{"compound": "cubic Mg₃Gd", "space_group": "Fm3̄m", "system": "neutral magnesium monovacancy (next to 4 Gd and 4 Mg), supercell of 32 atoms", "method": "DFT-PBEsol", "remark": "not the ground state", "mean density of states in a window of roughly ±0.4 eV centred on EF [states/eV per atom]": 1.544, "spin polarization near the Fermi level [%]": -64.14, "maximum local spin moment [Bohr magnetons]": 7.115}
{"compound": "BiInF6", "space_group": "R-3", "system": "neutral In vacancy, 32-atom cell", "method": "DFT-r2SCAN", "mean radial displacement of the defect's first coordination shell (positive outward) [Å]": 0.273, "maximum change in position of a host atom [Å]": 0.291}
{"compound": "hexagonal CoCuSn₂ (112̄0)", "space_group": "P6̄m2", "system": "8.0 Å thick film", "method": "DFT-PBEsol", "work function Φ [eV]": 4.60}
{"compound": "Sc2NiIn", "space_group": "P4/mmm", "system": "(110) surface, 9.0 Å film", "method": "DFT-PBEsol", "γ_surf [J m⁻²]": 1.25}